First-principles data

[B2GP-PLYP-D3(BJ)//ωB97X-D3(BJ)] gas-phase dissociative ionization e⁻ + [AlMe2(OiPr)]2 → AlMe2(OiPr)⁺ + AlMe2(OiPr) + 2 e⁻ (remark: not checked against measurements): thermodynamic threshold (T = 0 K) = 11.53 eV